Computed values

In experiments on WO2 (P21/c), the density is 11.05 g/cm³ and the cohesive energy is 6.6854 eV per atom (monoclinic, 0 K). At the r2SCAN meta-GGA level, monoclinic WO2 in P21/c shows a crystallographic density D_x of 10.77 g/cm³, a ΔE vs. competing phases of 7 meV atom⁻¹, a cohesive energy of 6.64 eV/atom and a DOS at E_F of 0.13 per eV per atom.
At the r²SCAN+rVV10 level, Mg3CdSb8 in C222 shows a crystallographic density D_x of 5.20 g/cm³, a ΔE vs. competing phases of 32 meV atom⁻¹ and a cohesive energy of 2.62 eV/atom.
According to r²SCAN+rVV10, Cd2SSe3 in Pm has a G of 17 GPa and a Young's modulus of 48 GPa.
According to DFT (PBEsol), Pt5Si3 in Amm2 has a total magnetic moment per atom of 0.0 μB per atom.
According to MS2, Ca3Ge4Pr in Pmm2 (remark: 4f moments left out) has a total magnetic moment per atom of 0.0 μB per atom.
At the HSE06 hybrid DFT level, Ga8Se5Te7 in Pm shows a calculated VBM–CBM gap of 1.7 eV.
According to r²SCAN+rVV10, As2In3P in Cmc21 has a formation energy from the elements of -0.3 eV/atom.
According to r²SCAN+rVV10, Sb2Sn in P-3m1 has a formation energy from the elements of 0.0 eV/atom.